DFT results

K₄HgSb₂ (R3̄m, #166) was studied in PBEsol, where its shear modulus (VRH average) equals 5.99 GPa, its Young's modulus E in the Hill approximation equals 15.63 GPa, its elastic stiffness constant C11 equals 23.84 GPa, its elastic stiffness constant C12 equals 7.51 GPa and its elastic stiffness constant C13 equals 6.16 GPa. Within PBEsol, Ga4SnSb2Se (I-42m) is found to have a shear modulus (VRH average) of 27.83 GPa, a Young's modulus E in the Hill approximation of 70.24 GPa, an elastic stiffness constant C11 of 74.90 GPa, an elastic stiffness constant C12 of 37.68 GPa, an elastic stiffness constant C13 of 35.89 GPa and an elastic stiffness constant C33 of 74.21 GPa. Within PET-OMAD-S (machine-learned potential), Rb₃TaS₂Se₂ (Fmm2, #42) is found to have a shear modulus (VRH average) of 5.80 GPa, a Young's modulus E in the Hill approximation of 15.54 GPa, a Hill-averaged Poisson ratio of 0.340, a polycrystalline longitudinal sound velocity of 2.423 km/s, a v_t (polycrystal) of 1.192 km/s and a Debye temperature from elastic constants of 123.6 K. In₅N₂P₃ (R3m, #160) was studied in PET-MAD-S 1.6+D3(BJ) (machine-learned potential), where its shear modulus (VRH average) equals 36.25 GPa, its Young's modulus E in the Hill approximation equals 95.44 GPa, its elastic stiffness constant C11 equals 140.7 GPa, its elastic stiffness constant C12 equals 58.62 GPa, its elastic stiffness constant C13 equals 53.20 GPa and its elastic stiffness constant C33 equals 171.0 GPa. Hf₃BN (R3m, #160) was studied in PBEsol, where its shear modulus (VRH average) equals 61.21 GPa, its Young's modulus E in the Hill approximation equals 162.7 GPa, its elastic stiffness constant C11 equals 312.2 GPa, its elastic stiffness constant C12 equals 99.12 GPa, its elastic stiffness constant C13 equals 76.36 GPa and its elastic stiffness constant C33 equals 303.5 GPa. Within Stillinger-Weber (force field), Hg₂ZnSSe₂ (P3m1, #156) is found to have a shear modulus (VRH average) of 24.31 GPa, a Young's modulus E in the Hill approximation of 64.75 GPa, an elastic stiffness constant C11 of 99.04 GPa, an elastic stiffness constant C12 of 49.82 GPa, an elastic stiffness constant C13 of 44.17 GPa and an elastic stiffness constant C33 of 103.4 GPa. Pb2CdSnSe4 (R-3m) was studied in PET-OMat-S (machine-learned potential), where its shear modulus (VRH average) equals 18.48 GPa, its Young's modulus E in the Hill approximation equals 49.23 GPa, its elastic stiffness constant C11 equals 68.55 GPa, its elastic stiffness constant C12 equals 36.98 GPa, its elastic stiffness constant C13 equals 39.18 GPa and its elastic stiffness constant C33 equals 71.27 GPa. Within SevenNet-l3i5 (machine-learned potential), YHfNi₄Ga₂ (P6̄m2, #187) is found to have a shear modulus (VRH average) of 39.27 GPa, a Young's modulus E in the Hill approximation of 107.2 GPa, an elastic stiffness constant C11 of 197.4 GPa, an elastic stiffness constant C12 of 123.2 GPa, an elastic stiffness constant C13 of 98.25 GPa and an elastic stiffness constant C33 of 162.4 GPa. CuAlGaS₃Br (Cm, #8) was studied in PBEsol, where its shear modulus (VRH average) equals 24.76 GPa, its Young's modulus E in the Hill approximation equals 63.06 GPa, its max. Γ phonon freq. (computed cell) equals 448.9 cm-1, its enthalpy of mixing ΔH_mix from the Cm end members CuGa₂S₃Br and CuAl₂S₃Br equals -3.341 meV/atom, its Hill-averaged Poisson ratio equals 0.274 and its polycrystalline longitudinal sound velocity equals 4.577 km/s. Within SevenNet-0 (machine-learned potential), W₂NbB₂ (P4/mbm, #127) is found to have a shear modulus (VRH average) of 75.03 GPa, a Young's modulus E in the Hill approximation of 207.4 GPa, an elastic stiffness constant C11 of 371.3 GPa, an elastic stiffness constant C12 of 251.6 GPa, an elastic stiffness constant C13 of 252.9 GPa and an elastic stiffness constant C33 of 376.5 GPa. RbNa2Sc3Te6 (Cm) was studied in PET-OMAD-S (machine-learned potential), where its shear modulus (VRH average) equals 16.48 GPa, its Young's modulus E in the Hill approximation equals 42.22 GPa, its Hill-averaged Poisson ratio equals 0.281, its polycrystalline longitudinal sound velocity equals 3.381 km/s, its v_t (polycrystal) equals 1.866 km/s and its Debye temperature from elastic constants equals 198.9 K. CdHgZn2Se4 (Amm2) was studied in PET-OMat-S (machine-learned potential), where its shear modulus (VRH average) equals 20.15 GPa, its Young's modulus E in the Hill approximation equals 53.14 GPa, its Hill-averaged Poisson ratio equals 0.319, its polycrystalline longitudinal sound velocity equals 3.588 km/s, its v_t (polycrystal) equals 1.851 km/s and its Debye temperature from elastic constants equals 206.2 K. Within MACE-MPA-0 (machine-learned potential), NaAlSe2 (C2) is found to have a shear modulus (VRH average) of 3.31 GPa, a Young's modulus E in the Hill approximation of 9.12 GPa, a Hill-averaged Poisson ratio of 0.377, a polycrystalline longitudinal sound velocity of 2.675 km/s, a v_t (polycrystal) of 1.188 km/s and a Debye temperature from elastic constants of 120.0 K. Within PBEsol, Pb₃Zn₂Se₅ (C2/m, #12) is found to have a shear modulus (VRH average) of 9.71 GPa, a Young's modulus E in the Hill approximation of 24.81 GPa, a Hill-averaged Poisson ratio of 0.277, a polycrystalline longitudinal sound velocity of 2.097 km/s, a v_t (polycrystal) of 1.164 km/s and a Debye temperature from elastic constants of 129.4 K. Within PET-OMAD-S (machine-learned potential), LaRh₂GaGe (I4mm, #107) is found to have a shear modulus (VRH average) of 47.79 GPa, a Young's modulus E in the Hill approximation of 125.4 GPa, an elastic stiffness constant C11 of 163.3 GPa, an elastic stiffness constant C12 of 103.6 GPa, an elastic stiffness constant C13 of 78.76 GPa and an elastic stiffness constant C33 of 157.8 GPa. Ga4PAsSb2 (P-4m2) was studied in SevenNet-l3i5 (machine-learned potential), where its shear modulus (VRH average) equals 27.36 GPa, its Young's modulus E in the Hill approximation equals 70.30 GPa, its elastic stiffness constant C11 equals 95.49 GPa, its elastic stiffness constant C12 equals 30.28 GPa, its elastic stiffness constant C13 equals 40.02 GPa and its elastic stiffness constant C33 equals 78.58 GPa. Within PBEsol, In₂Al₂AsBi₃ (P3m1, #156) is found to have a shear modulus (VRH average) of 19.07 GPa, a Young's modulus E in the Hill approximation of 49.86 GPa, an elastic stiffness constant C11 of 69.78 GPa, an elastic stiffness constant C12 of 33.71 GPa, an elastic stiffness constant C13 of 23.63 GPa and an elastic stiffness constant C33 of 87.03 GPa. Hg₄SSeTe₂ (P3m1, #156) was studied in PET-OMAD-S (machine-learned potential), where its shear modulus (VRH average) equals 12.56 GPa, its Young's modulus E in the Hill approximation equals 34.46 GPa, its elastic stiffness constant C11 equals 61.37 GPa, its elastic stiffness constant C12 equals 39.92 GPa, its elastic stiffness constant C13 equals 30.32 GPa and its elastic stiffness constant C33 equals 80.06 GPa. Within MACE-MPA-0 (machine-learned potential), TaPd₆Zn (P4/mmm, #123) is found to have a shear modulus (VRH average) of 75.84 GPa, a Young's modulus E in the Hill approximation of 199.0 GPa, an elastic stiffness constant C11 of 253.2 GPa, an elastic stiffness constant C12 of 146.2 GPa, an elastic stiffness constant C13 of 138.0 GPa and an elastic stiffness constant C33 of 238.3 GPa. Within PET-OMat-S (machine-learned potential), CaRhNi (Imma, #74) is found to have a shear modulus (VRH average) of 49.59 GPa, a Young's modulus E in the Hill approximation of 128.6 GPa, a Hill-averaged Poisson ratio of 0.297, a polycrystalline longitudinal sound velocity of 5.060 km/s, a v_t (polycrystal) of 2.719 km/s and a Debye temperature from elastic constants of 354.0 K. Within MACE-MPA-0 (machine-learned potential), LiAgO (Cmmm, #65) is found to have a shear modulus (VRH average) of 37.26 GPa, a Young's modulus E in the Hill approximation of 96.31 GPa, a max. Γ phonon freq. (computed cell) of 598.5 cm-1, a Hill-averaged Poisson ratio of 0.292, a polycrystalline longitudinal sound velocity of 4.724 km/s and a v_t (polycrystal) of 2.560 km/s. Within r2SCAN, La₂Co₅PtAl₄ (Cmmm, #65) (remark: doubtful) is found to have a shear modulus (VRH average) of 41.06 GPa, a Young's modulus E in the Hill approximation of 101.3 GPa, a max. Γ phonon freq. (computed cell) of 391.2 cm-1, a Hill-averaged Poisson ratio of 0.234, a polycrystalline longitudinal sound velocity of 3.963 km/s and a v_t (polycrystal) of 2.336 km/s. Within PET-OMAD-S (machine-learned potential), chalcopyrite BeSnAs₂ is found to have a shear modulus (VRH average) of 36.28 GPa, a Young's modulus E in the Hill approximation of 91.38 GPa, an elastic stiffness constant C11 of 96.23 GPa, an elastic stiffness constant C12 of 47.18 GPa, an elastic stiffness constant C13 of 46.62 GPa and an elastic stiffness constant C33 of 96.63 GPa. In₄AlP₂Sb₃ (R3m, #160) was studied in PBEsol, where its shear modulus (VRH average) equals 24.06 GPa, its Young's modulus E in the Hill approximation equals 62.49 GPa, its elastic stiffness constant C11 equals 87.43 GPa, its elastic stiffness constant C12 equals 36.90 GPa, its elastic stiffness constant C13 equals 29.81 GPa and its elastic stiffness constant C33 equals 97.98 GPa. Within PET-OMAD-S (machine-learned potential), La2Cu2GeSn (P-6m2) is found to have a shear modulus (VRH average) of 30.59 GPa, a Young's modulus E in the Hill approximation of 80.00 GPa, a Hill-averaged Poisson ratio of 0.308, a polycrystalline longitudinal sound velocity of 3.873 km/s, a v_t (polycrystal) of 2.041 km/s and a Debye temperature from elastic constants of 240.8 K. Hf₂RuCu (P4/mmm, #123) was studied in PET-OMat-S (machine-learned potential), where its shear modulus (VRH average) equals 61.70 GPa, its Young's modulus E in the Hill approximation equals 163.3 GPa, its elastic stiffness constant C11 equals 251.6 GPa, its elastic stiffness constant C12 equals 105.0 GPa, its elastic stiffness constant C13 equals 120.6 GPa and its elastic stiffness constant C33 equals 199.2 GPa. Within r2SCAN, aluminium phosphide (P4₂/mnm, #136) is found to have a shear modulus (VRH average) of 35.73 GPa, a Young's modulus E in the Hill approximation of 93.83 GPa, an elastic stiffness constant C11 of 112.5 GPa, an elastic stiffness constant C12 of 67.21 GPa and an elastic stiffness constant C13 of 56.83 GPa. Within SevenNet-l3i5 (machine-learned potential), Co2RhNi3Cd6 (Immm) is found to have a shear modulus (VRH average) of 23.46 GPa, a Young's modulus E in the Hill approximation of 66.33 GPa, a Hill-averaged Poisson ratio of 0.414, a polycrystalline longitudinal sound velocity of 4.117 km/s, a v_t (polycrystal) of 1.577 km/s and a Debye temperature from elastic constants of 212.6 K. Within PET-OMat-S (machine-learned potential), WRu₂Ge (P4/mmm, #123) is found to have a shear modulus (VRH average) of 91.38 GPa, a Young's modulus E in the Hill approximation of 244.2 GPa, an elastic stiffness constant C11 of 408.3 GPa, an elastic stiffness constant C12 of 129.5 GPa, an elastic stiffness constant C13 of 205.0 GPa and an elastic stiffness constant C33 of 339.4 GPa. TaNbCo3Ag (R3m) was studied in SevenNet-l3i5 (machine-learned potential), where its shear modulus (VRH average) equals 42.63 GPa, its Young's modulus E in the Hill approximation equals 117.1 GPa, its elastic stiffness constant C11 equals 246.8 GPa, its elastic stiffness constant C12 equals 132.3 GPa, its elastic stiffness constant C13 equals 98.07 GPa and its elastic stiffness constant C33 equals 236.6 GPa. Within SevenNet-0 (machine-learned potential), NiAg4Cu2 (I4/mmm) is found to have a shear modulus (VRH average) of 23.04 GPa, a Young's modulus E in the Hill approximation of 63.95 GPa, an elastic stiffness constant C11 of 126.5 GPa, an elastic stiffness constant C12 of 73.74 GPa, an elastic stiffness constant C13 of 90.48 GPa and an elastic stiffness constant C33 of 98.42 GPa. Within PET-OMAD-S (machine-learned potential), Ti₃Pt₃Ge₂Pb (I4̄m2, #119) is found to have a shear modulus (VRH average) of 57.49 GPa, a Young's modulus E in the Hill approximation of 152.6 GPa, an elastic stiffness constant C11 of 232.9 GPa, an elastic stiffness constant C12 of 88.68 GPa, an elastic stiffness constant C13 of 120.0 GPa and an elastic stiffness constant C33 of 201.1 GPa.